First-principles data

1. (10-10)-plane 180° domain wall of wz-GaN, m-plane IDB*, +1% basal-plane biaxial strain: r²SCAN+rVV10 l_av(Ga), domain interior 1.954 Å, mean bond distance around Ga atoms at the domain wall 1.949 Å, mean bond length about Ga atoms at the energy maximum along the wall-migration path 1.941 Å